Simulation summary

According to DFT-PBEsol, Fe3N2 (space group R-3c) (remark: without LO-TO splitting) has a highest phonon wavenumber at q = 0 (without LO–TO splitting) of 643 cm-1. According to DFT-PBEsol, Au2Cu3NiGa2 (space group Amm2) has a Debye temperature derived from elastic moduli of 239.9 K. At the PET-OMat-S (machine-learned potential) level, NaPrRuH6 (space group P4/nmm) shows a transverse sound velocity vt of the polycrystalline aggregate of 2.227 km s⁻¹ and a Debye temperature derived from elastic moduli of 327.9 K. At the MS0 level, ZrRh2Cu (space group I4/mmm) shows a density of electronic states g(E) within roughly 0.2 eV on either side of the Fermi level of 0.859 states/eV per atom and a ⟨vF⟩ of 3.182 10⁵ m/s.